Task: estimate the GFN1-xTB (tight binding) result for NbWSe4 (Pmma, orthorhombic).
Answer: DOS within ~0.4 eV of E_F 0.582 states/eV per atom and highest phonon frequency at q = 0 for the cell used in the calculation 282.3 cm-1

Task: estimate the PBEsol result for Y substituting for V in V (Im-3m) (1 in 32).
Answer: DOS within ~0.4 eV of E_F 1.569 states/eV per atom

Q: What does HSE06 give for the (010) surface of Nb3Pd (Cmmm) (8.7 Å film)?
A: The calculated E_gap is 0.00 eV.

Q: What does vdW-DF-cx give for ScSbSeTe2 (P1)?
A: The calculated width of the largest electronic gap close to E_F is 0.440 eV and the calculated energy of the lowest unoccupied state relative to the highest occupied state is 0.440 eV.